Calculated properties

Task: estimate the r2SCAN+rVV10//rev-vdW-DF2 result for H loss from adsorbed CH$_{3}$CH$_{2}$I to give CH$_{3}$CHI* and H* on Ir(111) after preadsorption of 1.9 C5H5 per nm² (periodic surface cell of 1.61 square nanometres) (remark: the same calculation in rev-vdW-DF2 missed its lab check on clean surfaces' barriers; the layer has a lower arrangement that the search missed; further bonds break past the saddle).
Answer: energy barrier for the surface reaction from the adsorbed initial state 0.96 eV and reverse reaction barrier with respect to separately adsorbed products 1.33 eV

Task: estimate the rev-vdW-DF2 result for CCCHC(O)CO* → CCCHC(C)O* + O* on Rh(100) (remark: this method missed its lab check).
Answer: energy barrier for the surface reaction from the adsorbed initial state 1.10 eV